First-principles data

Within DFT (PBEsol), the band of the Si-H stretch of SiH bonded to Cl and two Ge (one mode per cell) at the reacting site before the step Cl* + H* → HCl(g) (with both atoms from the first of two neighbouring top atoms that aren't dimerised (SiH-Cl and SiH-H); each site atom also has an outer H) on otherwise H-covered Ge(001)-2×1, with its top layer of Si (computational cell 2.6 nm² in area) is found to have a vibrational frequency in the harmonic approximation of 2048 cm⁻¹.
Within r2SCAN meta-GGA, a Zn atom (bonded to 4 O; 3.90 Å from the defect) at an O vacancy holding one H (charge -1; as H on metal; the missing O was bonded to 1 In, 1 Ga and 2 Zn; nearest metals In at 1.7 Å, In at 2.1 Å, Zn at 2.2 Å, Ga at 2.7 Å and Zn at 3.2 Å) in In-Ga-Zn oxide (amorphous, 1:1:2 metal atomic ratio) (remark: not checked against measurements; a learned potential made the glass; metals trap two of the electrons, and in HSE06 such forms are almost never as stable as charge +1; includes a lasting rearrangement of the glass; without the cell's charged background, about 0.2 eV higher per unit of positive charge; with the core hole its sign may differ) is found to have a Zn 1s binding energy shift in the initial-state approximation, relative to the Zn mean in the pristine film of 0.09 eV and an initial-state Zn 1s core-level binding energy shift relative to the same atom in the defect-free structure of -0.01 eV.
Within RPBE-D3//r2SCAN+rVV10, GeH4/a-SiO2 with 4.1 surface Si-CH3 groups per nm² (undissociated, 0.69 molecules/nm²) (remark: not checked against measurements; one small patch, and a learned potential made the glass) is found to have an adsorption energy E_ads (negative = exothermic) of -0.32 eV.
A Ga atom (bonded to 4 O; 3.19 Å from the defect) at interstitial H (charge -1; as H on metal; nearest metals In at 1.8 Å, Ga at 1.9 Å, Ga at 3.2 Å, In at 3.3 Å and Ga at 3.7 Å) in amorphous In-Ga oxide (In:Ga = 1:2) was studied in HSE06 on r2SCAN geometries (remark: such values missed their lab check; a learned potential made the glass; usually not the lowest form at this charge), where its ⁷¹Ga QCC (C_Q) equals 16.1 MHz.
Within B2GP-PLYP-D3(BJ)//ωB97X-D3(BJ), the gas-phase ion-pair formation e⁻ + Fe(CO)4(NCMe) → Fe(CO)4⁻ + MeCN⁺ + e⁻ (NCMe: acetonitrile) (remark: not checked against measurements; the double hybrid and the other functionals disagree; spin-contaminated) is found to have a 0 K thermochemical limit for the reaction of 12.39 eV.
gaseous GeF4(OMe2) (name: (dimethyl ether)tetrafluorogermanium) was studied in ωB97M-V//ωB97X-D3(BJ), where its energy change on geometry relaxation after vertical ionization of the neutral (cation breaks into loosely associated fragments) equals -1.53 eV.
Within HSE06 on r2SCAN geometries, an O atom (bonded to 1 In and 2 Ga; 2.88 Å from the defect) at interstitial H (charge +1; as a hydroxyl; nearest metals Ga at 2.4 Å, Ga at 2.4 Å, In at 2.9 Å, In at 3.1 Å and Ga at 3.1 Å) in In-Ga-Zn oxide (amorphous, 2:2:1 metal atomic ratio) (remark: such values missed their lab check; a learned potential made the glass) is found to have a ¹⁷O NMR quadrupolar coupling parameter C_Q of 6.50 MHz.
Within harmonic transition-state theory on RPBE//rev-vdW-DF2, the reaction MoCl5* → MoCl4* + Cl* on Si-terminated tetragonal MoSi2(112) precovered with 19.4 Mo per nm² (1.24 nm² cell) (remark: the saddle has no imaginary mode on a rigid slab; may be too fast, as any rise to the separated fragments isn't counted; further bonds break past the saddle) is found to have a log10 γ at 300 °C, γ = reaction probability per gas-surface collision of 0.0.
Within harmonic transition-state theory on rev-vdW-DF2, the reaction N2H4* → NH2NH* + H* on Ir(111) precovered with 7.8 NH per nm² (1.03 nm² cell) (remark: this method missed its lab check on clean surfaces' barriers; the layer rearranges into a higher form than its reference, and a lower one may exist) is found to have a log10 of the rate constant of the forward reaction in s⁻¹ at 200 °C of 5.3, a log10 of the rate constant of the forward reaction in s⁻¹ at 300 °C of 6.6, a log10 of the rate constant of the forward reaction in s⁻¹ at 400 °C of 7.6 and a log₁₀(k_−1/s⁻¹), reverse step, per site with θ = 1 for each reacting adsorbate, T = 300 °C of 6.2.
Mo(NH2)(CO)* dissociation to Mo(NH)(CO)* and H* on the Mo/N termination of β-Mo2N(001) was studied in r2SCAN+rVV10//rev-vdW-DF2 (remark: this method puts whole depositions too far uphill), where its reaction energy E_rxn, non-interacting separate adsorbates equals 0.01 eV.
Within ωB97M-V//PBE0-D3(BJ) in PySCF, the gas-phase reaction Cd(NEtMe)2 → CdH(NEtMe) + MeN=CHMe (remark: not checked against measurements) is found to have an enthalpy of activation, ΔH‡, at T = 298 K for one step of 167.9 kJ mol⁻¹.
Within r2SCAN meta-GGA, S_Si at the coincidence interface of B20 CoSi(001) with O-terminated α-quartz SiO2(0001) (solute occupying an Si site 0.7 Å from the interface plane, one per 1.54 nm², surface cells matched 8:7, rotated by 0°, SiO2 strained 2.9% and 1.8%) (remark: not checked against measurements; an idealized interface, with no sites tried inside the SiO2; the partner has distorted; the host has moments that may be an artifact; the interface was relaxed in a higher electronic state; the solute relaxes over 1 Å off that site) is found to have a solute binding energy relative to a substitutional site in bulk CoSi, negative if bound of -1.75 eV.